Simulation summary

Task: estimate the hybrid DFT (HSE06) result for Au6LaSi2 (P4/mmm) (-0.8% biaxial strain in the (001) plane).
Answer: volume 18.6 Å³/atom